compound; symmetry; case; functional; remark; ΔEf [eV atom⁻¹]; measured
TlHf2N; No. 160; -; TM; doubtful: it includes the strain energy of another functional's geometry; -1.02; -
NbTaAsSb; No. 8; -; DFT (r2SCAN); -; -0.40; -
CdAg2GeSe3Te; No. 8; -; DFT (PBEsol); -; -0.21; -
PdHf2N; No. 63; -; DFT (r2SCAN); -; -1.27; -
Zn2Li2Sr3Sb4; No. 164; -; hybrid DFT (HSE06); doubtful: it includes the strain energy of another functional's geometry; -0.84; -
Ti2Si2MoC5; No. 156; -; vdW-DF3-opt1; -; 0.02; -
SnZn3S4; No. 221; -; PET-MAD-S 1.6 (machine-learned potential); -; -0.56; -
Co3MoSi4; No. 146; -; DFT (PBEsol); -; -0.52; -
GaCoV2; No. 71; -; vdW-DF2; -; -0.12; -
CuNi2Au4Co; No. 99; -; hybrid DFT (HSE06); doubtful: the cell isn't fully relaxed; 0.00; -
NbMnRhAl; F-43m; -; MACE-MPA-0 (machine-learned potential); -; -0.48; -
Rb2ReCl6; Fm-3m; -; DFT (PBEsol); -; -1.34; -
CuPt5; No. 38; -; DFT-LDA; doubtful: it includes the strain energy of another functional's geometry; 0.03; -
Y3B; R-3m; -; SG4; -; 0.11; -
InSiO; No. 166; -; RPA@r²SCAN; doubtful: it includes the strain energy of another functional's geometry; -0.74; -
cadmium germanium diphosphide; No. 38; -; rev-vdW-DF2; doubtful: it includes the strain energy of another functional's geometry; 0.03; CdGeP2 (I-42d): formation enthalpy -97.2 kJ/mol
RhNiV2; No. 63; -; DFT (PBEsol); -; -0.25; -
La2Cs2SSe3; No. 156; -; SevenNet-l3i5 (machine-learned potential); -; -1.84; -
GaAl3PAs3; No. 8; -; DFT-LDA; doubtful: it includes the strain energy of another functional's geometry; -0.47; -
Pt2SeO; No. 123; -; TPSS; doubtful: it includes the strain energy of another functional's geometry; 0.46; -
Sn7C2Si5; No. 160; -; BEEF-vdW; doubtful: it includes the strain energy of another functional's geometry; 0.48; -
In2Ge; No. 225; -; PET-MAD-S 1.6 (machine-learned potential); -; 0.13; -
PuSi2; Cmmm; -; MS1; doubtful: it includes the strain energy of another functional's geometry; -0.45; -
Cd2Hg2S2TeSe; No. 8; Cm ordering; N12; doubtful: it includes the strain energy of another functional's geometry; -0.29; -